DFT results

* Mn at the (11-21)[1-100] symmetric tilt grain boundary in hcp Ru, substituting on the most open Ru site, one solute atom per 0.84 nm²: r2SCAN (remark: this method missed its lab check) segregation energy relative to a substitutional site in bulk Ru (negative = favorable segregation) -0.36 eV